Computed values

compound, symmetry, system, method, semilocal EA [eV], semi-local DFT ionization potential (IP) [eV]
KClF4, I4/mcm, (100) surface, r2SCAN+rVV10, 3.71, 7.70